Computed values

r2SCAN+rVV10 run on Cs2AgAcI6 (P-3m1) finished: d_NN(Ag–I) = 3.08 angstrom, d_NN(Ac–I) = 3.22 angstrom, d_NN(Cs–I) = 4.16 angstrom
r2SCAN run on Pd7In5 (C2/m) finished: d_NN(Pd–In) = 2.60 angstrom
r2SCAN+U run on Mg2V(PO4)(P2O7) (P2_1/c) finished: d_NN(P–O) = 1.49 angstrom, d_NN(V–O) = 1.94 angstrom, d_NN(Mg–O) = 1.95 angstrom
r2SCAN run on GdIn3 (Pm-3m) finished: d_NN(Gd–In) = 3.28 angstrom
r2SCAN run on NaEuIrH6 (F-43m) finished: d_NN(Ir–H) = 1.67 angstrom, d_NN(Eu–H) = 2.61 angstrom, d_NN(Na–H) = 2.61 angstrom
r2SCAN+U+rVV10 run on BaPb2MnBr8 (P2/m) finished: d_NN(Mn–Br) = 2.69 angstrom, d_NN(Pb–Br) = 3.02 angstrom, d_NN(Ba–Br) = 3.16 angstrom
r2SCAN+rVV10 run on K2TlRhCl8 (P2/m) finished: d_NN(Rh–Cl) = 2.34 angstrom, d_NN(Tl–Cl) = 2.51 angstrom, d_NN(K–Cl) = 3.02 angstrom
r2SCAN run on Ca2Mg12Ga7 (P-3) finished: d_NN(Mg–Ga) = 2.76 angstrom, d_NN(Ca–Ga) = 3.20 angstrom
r2SCAN+U run on Cs2BaV3F12 (C2/m) finished: d_NN(V–F) = 1.88 angstrom, d_NN(Ba–F) = 2.62 angstrom, d_NN(Cs–F) = 2.89 angstrom
r2SCAN run on ScNiIrSn (F-43m) finished: d_NN(Ir–Sn) = 2.75 angstrom, d_NN(Sc–Ni) = 2.75 angstrom
r2SCAN+rVV10 run on C12H14CoN4O6 (P-1) finished: d_NN(O–H) = 0.98 angstrom, d_NN(C–H) = 1.08 angstrom, d_NN(C–O) = 1.24 angstrom, d_NN(C–N) = 1.33 angstrom, d_NN(Co–N) = 2.07 angstrom
r2SCAN run on V4Ir5Al (P4/mmm) finished: d_NN(Ir–Al) = 2.59 angstrom, d_NN(V–Ir) = 2.64 angstrom
r2SCAN run on Sr2DySbO6 (P2_1/c) finished: d_NN(Sb–O) = 1.99 angstrom, d_NN(Dy–O) = 2.23 angstrom, d_NN(Sr–O) = 2.54 angstrom
r2SCAN run on MnCo2Ga3 (P4/mmm) finished: d_NN(Co–Ga) = 2.46 angstrom, d_NN(Mn–Ga) = 2.67 angstrom
r2SCAN run on AuCu3-type YIn3 finished: d_NN(Y–In) = 3.26 angstrom
r2SCAN run on Nb4W2Ge3C3 (C2/c) finished: d_NN(W–C) = 2.11 angstrom, d_NN(Nb–C) = 2.20 angstrom, d_NN(W–Ge) = 2.68 angstrom
r2SCAN+rVV10 run on LiBa3US6 (R-3c) finished: d_NN(U–S) = 2.61 angstrom, d_NN(Li–S) = 2.85 angstrom, d_NN(Ba–S) = 3.15 angstrom
r2SCAN run on NaBi3V2O10 (P1) finished: d_NN(V–O) = 1.65 angstrom, d_NN(Bi–O) = 2.13 angstrom, d_NN(Na–O) = 2.44 angstrom
r2SCAN run on TiVH4 (P4/mmm) finished: d_NN(V–H) = 1.86 angstrom, d_NN(Ti–H) = 1.91 angstrom
r2SCAN run on CaSc2Ru (P4/mmm) finished: d_NN(Sc–Ru) = 2.76 angstrom, shortest Ca–Ca distance = 3.26 angstrom
r2SCAN run on KTl2Np3O12 (R-3m) finished: d_NN(Np–O) = 1.82 angstrom, d_NN(Tl–O) = 2.77 angstrom, d_NN(K–O) = 2.93 angstrom
r2SCAN run on Mo2Pd4Pt3 (P-1) finished: shortest Mo–Mo distance = 2.65 angstrom, shortest Pd–Pd distance = 2.71 angstrom, shortest Pt–Pt distance = 2.71 angstrom
r2SCAN+U run on Rb3MnF5 (I4/mcm) finished: d_NN(Mn–F) = 1.97 angstrom, d_NN(Rb–F) = 2.72 angstrom
r2SCAN run on Ca3Pd20Si6 (Fm-3m) finished: d_NN(Pd–Si) = 2.41 angstrom, d_NN(Ca–Pd) = 2.85 angstrom